Task: estimate the GGA-PBE result for orthorhombic Cu$_6$InBi (Pmm2).
Answer: electronic density of states near the Fermi level (within about 0.2 eV) 0.297 states/eV per atom

Task: estimate the GGA-PBEsol result for tetragonal KCu$_4$O$_3$ (P4/mmm).
Answer: electronic density of states near the Fermi level (within about 0.2 eV) 0.698 states/eV per atom

Task: estimate the GGA-PBEsol result for orthorhombic PtNiGeSi (Pmn2$_1$) (-1.5% uniaxial strain along [010]).
Answer: electronic density of states near the Fermi level (within about 0.2 eV) 0.292 states/eV per atom, strain energy 1.079 meV per atom and uniaxial stress (tension positive) -1.667 GPa

Task: estimate the GGA-PBEsol result for LaCu3Pt2 (P6/mmm).
Answer: electronic density of states near the Fermi level (within about 0.2 eV) 0.273 states/eV per atom